Within transition-state theory on optB88-vdW//r²SCAN+rVV10, (cyclopentadienyl)tris(dimethylamido)hafnium adsorbed on a full inhibitor layer of butyl(dimethylamino)dimethylsilane (bound by SiMe2(nBu)(NMe2) + H* → SiC6H15* + C2H7N; 2.1 per nm²) on OH-terminated amorphous SiO2 (4.1 OH nm⁻²) (slab cell with a surface area of 1.45 nm²) (remark: not checked against measurements; one patch of a glass that a learned potential made; the slab has a lower form; with estimated vibrations) is found to have a Arrhenius activation energy of molecular desorption (250 °C) of 0.99 eV, a log10 of the rate constant of molecular desorption in s⁻¹ (150 °C) of 7.3, a log10 of the rate constant of molecular desorption in s⁻¹ (250 °C) of 9.6 and a log10 of the rate constant of molecular desorption in s⁻¹ (350 °C) of 11.1.